Computed values

[r2SCAN+U] triclinic Bi₄MnFe₃O₁₂ (space group P1): shortest Mn–O distance = 1.91 Å, shortest Fe–O distance = 1.93 Å, shortest Bi–O distance = 2.22 Å
[r2SCAN+rVV10] C12H19BiN2O4S (space group Pc): shortest H–C distance = 1.08 Å, NN C–C separation = 1.39 Å, shortest O–S distance = 1.46 Å, shortest N–C distance = 1.47 Å, shortest Bi–C distance = 2.21 Å